| compound | symmetry | system | method | ε$_{⊥}$ (normal to the (0001) plane) [%] |
|---|---|---|---|---|
| Cu3Sn | P63/mmc | +1% biaxial strain in the (0001) plane | r²SCAN | -0.804 |